Simulation summary

Task: estimate the HISS result for interstitial Ir in zinc-blende GaAs in F-43m (net spin 2 μB at charge +1 and 1 μB at charge 0, in a metastable form at charge +1) (remark: the spin is unsure; such barriers missed their lab check, and real ones can be far lower).
Answer: nonradiative hole capture barrier in the Marcus approximation, charge state 0 before capture 0.03 eV

Q: What does DD-r2SCAN give for the N_i defect in monoclinic hafnium oxide in P21/c (overall spin moment 1 μB when the defect charge is +2, 0 μB when it is +1) (remark: the host also self-traps holes; such barriers missed their lab check, and real ones can be far lower)?
A: The nonradiative hole capture barrier in the Marcus approximation, charge state +1 before capture is 0.03 eV.